orthorhombic Sc14MgZr [Amm2] was studied in r2SCAN, where its J_s equals 0.061 T and its spin polarisation at the Fermi level equals 3 %.
Within r²SCAN+U+rVV10, tetragonal Rb4CrBr6 [P4/mnc] is found to have a J_s of 0.12 T.
orthorhombic RbBeCrTe3 [Cmcm] was studied in r²SCAN+rVV10, where its J_s equals 0.20 T and its spin polarisation at the Fermi level equals 77 %.
monoclinic InPuCl4 [C2/c] was studied in r²SCAN+U, where its J_s equals 0.30 T.